Simulation summary

Compound  Symmetry  System  Functional  Remark  D(E) averaged from about 0.2 eV below to about 0.2 eV above EF [states/eV per atom]
AgAl5  C2/m  (100) surface, 21.0 Å film  optB86b-vdW  doubtful  0.383